{"formula": "GaAs (gallium(III) arsenide)", "case": "[110], [001] shear strain component = +2.25%", "xc": "Tersoff (force field)", "energy relative to the unstrained cell [meV/atom]": 1.398, "shear stress [GPa]": 0.881}
{"formula": "epsilon-InSe", "sg": "P-6m2", "case": "+1% uniaxial strain along [11-20]", "xc": "MACE-MPA-0+D3(BJ) (machine-learned potential)", "energy relative to the unstrained cell [meV/atom]": 0.500, "uniaxial stress, positive in tension [GPa]": 0.526}
{"formula": "PbTe (lead(II) telluride)", "sg": "P63/mmc", "case": "biaxial ε∥ = -2.4%, (11-20) plane", "xc": "GGA-PBEsol", "energy relative to the unstrained cell [meV/atom]": 6.016, "mean in-plane stress, positive in tension [GPa]": -1.168}
{"formula": "Na2LiTlI4", "sg": "Cmmm", "case": "under biaxial strain of +1% in the (010) plane, other dimensions fixed", "xc": "PET-MAD-S 1.6 (machine-learned potential)", "energy relative to the unstrained cell [meV/atom]": 0.897, "mean in-plane stress, positive in tension [GPa]": 0.414}
{"formula": "Cu3Au-type PtNi3", "case": "biaxial ε∥ = -1%, (110) plane", "xc": "LDA", "remark": "doubtful", "energy relative to the unstrained cell [meV/atom]": 3.160, "mean in-plane stress, positive in tension [GPa]": -4.582}
{"formula": "LaAgMo2O8", "sg": "I-4", "case": "+1.5% biaxial strain in the (001) plane", "xc": "r²SCAN+rVV10", "energy relative to the unstrained cell [meV/atom]": 2.776, "mean in-plane stress, positive in tension [GPa]": 2.111}
{"formula": "zinc aluminate spinel", "case": "biaxial ε∥ = -1%, (001) plane", "xc": "GGA-PBEsol", "energy relative to the unstrained cell [meV/atom]": 1.810, "mean in-plane stress, positive in tension [GPa]": -2.865}
{"formula": "AlB2-type yttrium disilicide", "case": "uniaxial strain ∥ [0001]: +1.6%", "xc": "PET-MAD-S 1.6 (machine-learned potential)", "energy relative to the unstrained cell [meV/atom]": 1.984, "uniaxial stress, positive in tension [GPa]": 2.025}
{"formula": "Ag2CdZrS4", "sg": "I-42m", "case": "under biaxial strain of -1.5% in the (100) plane, other dimensions fixed", "xc": "r²SCAN", "energy relative to the unstrained cell [meV/atom]": 4.262, "mean in-plane stress, positive in tension [GPa]": -1.911}
{"formula": "YSeO3F", "sg": "P21/m", "case": "+0.75% uniaxial strain along [100]", "xc": "r²SCAN+D3(BJ)-ATM", "energy relative to the unstrained cell [meV/atom]": 0.433, "uniaxial stress, positive in tension [GPa]": 1.124}
{"formula": "MgPb5SSe5", "sg": "P2/m", "case": "under biaxial strain of +4.5% in the (001) plane, other dimensions fixed", "xc": "GGA-PBEsol", "energy relative to the unstrained cell [meV/atom]": 36.43, "mean in-plane stress, positive in tension [GPa]": 4.290}
{"formula": "Pb2Cd2S3Se", "sg": "R-3m", "case": "[1-100], [0001] shear strain component = +1.2%", "xc": "GGA-PBEsol", "energy relative to the unstrained cell [meV/atom]": 0.379, "shear stress [GPa]": 0.437}
{"formula": "RhGaS", "sg": "Pmn21", "case": "-2% uniaxial strain along [010]", "xc": "AM05", "energy relative to the unstrained cell [meV/atom]": 3.364, "uniaxial stress, positive in tension [GPa]": -3.372}
{"formula": "zinc-blende gallium(III) nitride", "case": "[110], [001] shear strain component = +1.2%", "xc": "BEEF-vdW", "energy relative to the unstrained cell [meV/atom]": 0.776, "shear stress [GPa]": 1.769}
{"formula": "CdCN2", "sg": "R-3m", "case": "-0.75% uniaxial strain along [11-20]", "xc": "r²SCAN+rVV10", "energy relative to the unstrained cell [meV/atom]": 0.195, "uniaxial stress, positive in tension [GPa]": -0.640}
{"formula": "CsInW2O8", "sg": "P-3m1", "case": "-2% biaxial strain in the (10-10) plane", "xc": "r²SCAN", "energy relative to the unstrained cell [meV/atom]": 2.676, "mean in-plane stress, positive in tension [GPa]": -1.075}
{"formula": "InGa3Te2Se2", "sg": "R3m", "case": "-1% biaxial strain in the (0001) plane", "xc": "r²SCAN+D4", "energy relative to the unstrained cell [meV/atom]": 1.738, "mean in-plane stress, positive in tension [GPa]": -0.989}
{"formula": "Sc3FeO", "sg": "Pm-3m", "case": "under biaxial strain of -1.5% in the (111) plane, other dimensions fixed", "xc": "PET-OMat-S (machine-learned potential)", "energy relative to the unstrained cell [meV/atom]": 5.975, "mean in-plane stress, positive in tension [GPa]": -3.685}
{"formula": "CdMgZnSSe2", "sg": "Cc", "case": "+1.5% uniaxial deformation along [010], cell otherwise fixed", "xc": "GGA-PBEsol", "energy relative to the unstrained cell [meV/atom]": 1.496, "uniaxial stress, positive in tension [GPa]": 1.308}
{"formula": "Na2GeBr2Cl2", "sg": "Cmmm", "case": "+3% uniaxial deformation along [010], cell otherwise fixed", "xc": "GGA-PBEsol", "energy relative to the unstrained cell [meV/atom]": 2.303, "uniaxial stress, positive in tension [GPa]": 0.888}
{"formula": "MgS2", "sg": "Pa-3", "case": "biaxial ε∥ = -2%, (001) plane", "xc": "r²SCAN", "energy relative to the unstrained cell [meV/atom]": 7.265, "mean in-plane stress, positive in tension [GPa]": -3.125}
{"formula": "Si4GeSn3", "sg": "R3m", "case": "under biaxial strain of +2% in the (0001) plane, other dimensions fixed", "xc": "r²SCAN", "remark": "doubtful", "energy relative to the unstrained cell [meV/atom]": 8.680}
{"formula": "CaPtPb2O6", "sg": "Cmmm", "case": "uniaxial strain ∥ [100]: +4.5%", "xc": "MS-B86bl", "energy relative to the unstrained cell [meV/atom]": 13.37, "uniaxial stress, positive in tension [GPa]": 6.699}
{"formula": "magnesium aluminum oxide spinel", "sg": "Fd-3m", "case": "uniaxial strain ∥ [111]: -1.5%", "xc": "GGA-PBEsol", "energy relative to the unstrained cell [meV/atom]": 2.448, "uniaxial stress, positive in tension [GPa]": -5.210}